| Compound | Space group | System | Functional | Remark | Result |
|---|---|---|---|---|---|
| C2 Sc2 Y1 | P-3m1 | - | HSE | - | volume 18.3 Å³/atom |
| Li2 Ni1 O2 | R-3m | - | GGA-PBEsol | - | largest spin moment on one atom 1.518 μB |
| InTaO4 | Cmmm | - | optB88-vdW | - | calculated band gap 2.44 eV |
| Mn2AlGe | I4mm | - | OFR2 | - | density of states within about 0.2 eV of the Fermi level 0.628 states/eV per atom; mean Fermi velocity 1.993 10⁵ m/s |
| Ac1 K1 Se4 Sn2 | I4/mmm | - | HSE | - | mean electron mass 0.12 m_e |
| SrPtGeSi2 | Fmm2 | - | HSE | - | volume 19.1 Å³/atom |
| Cd3Zn3S4Se2 | P3m1 | - | GGA-PBEsol | - | hole mass (harmonic mean over directions) 0.318 m_e; shear modulus (Hill average) 22.05 GPa; Young's modulus (Hill average) 59.33 GPa; elastic constant C11 92.41 GPa; elastic constant C12 50.09 GPa |
| Au2 Sr1 Y1 Zn2 | P-3m1 | - | rSCAN | - | density of states within about 0.2 eV of the Fermi level 0.617 states/eV per atom |
| Nb1 Ta1 Zn1 | P4/nmm | - | HSE12 | - | density of states within about 0.2 eV of the Fermi level 0.719 states/eV per atom |
| ordered V2Te0.25Se0.75 | I4mm | - | rVV10 | - | density of states within about 0.4 eV of the Fermi level 0.864 states/eV per atom; shear modulus (Hill average) 31.43 GPa; Young's modulus (Hill average) 82.04 GPa; highest zone-centre vibration of the computed cell 314.6 cm⁻¹; energy of mixing from V2Se and V2Te in the P4/nmm structure 0.964 meV/atom; Poisson's ratio (Hill average) 0.305 |
| In1 Ni6 Ta1 | P4/mmm | - | BEEF-vdW | - | density of states within about 0.2 eV of the Fermi level 0.191 states/eV per atom |
| HfSnPtSe6 | Cm | on the lattice of TiSnPtSe6 | rVV10 | - | lowest optical phonon at the zone centre (negative if imaginary) 44.20 cm⁻¹ |
| Au1 Bi2 K4 Rb1 | R-3m | - | MACE-MPA-0+D3(BJ) (machine-learned potential) | - | lowest optical phonon at the zone centre (negative if imaginary) 29.64 cm⁻¹ |
| Au2 Nb2 W1 | I4/mmm | - | r²SCAN | - | phonon-limited resistivity at 300 K 36.8 μΩ cm |
| Al1 Cu2 Ni1 | F-43m | - | r²SCAN | without LO-TO splitting | top optical phonon 318 cm-1 |
| LiRuAs | P-62m | - | GGA-PBEsol | - | energy of formation -0.40 eV/atom |
| Al1 B1 P2 | P-4m2 | external pressure of 4 GPa | LDA | - | volume 14.9 Å³/atom |
| Mn2 Ni1 Pt9 | P-3m1 | biaxial ε∥ = +2.4%, (0001) plane | r²SCAN | - | density of states within about 0.4 eV of the Fermi level 0.838 states/eV per atom; spin polarisation near the Fermi level -10.31 %; largest spin moment on one atom 4.179 μB; energy relative to the unstrained cell 19.23 meV/atom; mean in-plane stress, positive in tension 8.070 GPa |
| Cu3TaS2Te2 | Cmm2 | - | r²SCAN | without LO-TO splitting | top optical phonon 409 cm-1 |
| CuAl5 | C2/m | - | EAM (force field) | - | volume 15.9 Å³/atom |
| C1 Si7 | R3 | - | PET-OMat-S (machine-learned potential) | - | volume 15.9 Å³/atom |
| Cu2 S2 Sc2 Se1 Te1 | Cm | - | HISS | - | mean electron mass 1.15 m_e |
| Ir2 Ru1 | Cmcm | - | GGA-PBEsol | - | electron-phonon coupling constant λ 0.534; electrons' mean free path at 300 K 5.448 nm |
| As1 Ga2 In2 Sb3 | P4mm | - | r2SCAN+SOC | - | volume 25.5 Å³/atom |
| ordered Hf1.5Zr0.5Sn | P-4m2 | - | vdW-DF3-opt1 | - | density of states within about 0.2 eV of the Fermi level 0.719 states/eV per atom |
| As1 Cu1 K2 | Cmcm | - | r2SCAN+D3(BJ) | - | volume 26.8 Å³/atom |
| PbMoF6 | R-3 | - | GGA-PBEsol | - | density 4.579 g/cm³; mean distance to the nearest neighbour 2.017 Å; lattice constant a 5.852 Å; lattice constant c 15.30 Å; mean distance from the Mo site to its 6 nearest neighbours 1.955 Å |
| Pt5Sn | P-62m | - | GGA-PBEsol | - | volume 15.8 Å³/atom |
| Ac1 Na2 S2 Te2 Y1 | P2/m | - | MS0 | - | volume 30.3 Å³/atom |
| Ag1 Se3 Sr1 Y1 | Cmcm | - | PET-MAD-S 1.6 (machine-learned potential) | without LO-TO splitting | top optical phonon 191 cm-1 |
| Mn1 Pb1 Rh1 Ti1 | F-43m | - | HSEsol | - | lowest optical phonon at the zone centre (negative if imaginary) 192.1 cm⁻¹ |
| Ga1 In4 P2 Sb3 | R3m | biaxial ε∥ = +0.8%, (0001) plane | PET-OMat-S (machine-learned potential) | without LO-TO splitting | top optical phonon 290 cm-1 |